Compound, Theory, Remark, Result
InSe(0001) [P6_3/mmc] deposited on monoclinic CaAl4O7(100), r2SCAN+rVV10 with HSE06 band edges, -, VBO (InSe relative to CaAl4O7) 1.40 eV; CBO (InSe relative to CaAl4O7) -3.35 eV
hexagonal LiPd(10-11) deposited on rhombohedral CaCO3(10-14), r2SCAN+rVV10, this method failed a lab check: work of separation, work of separation W_sep 0.78 J m⁻²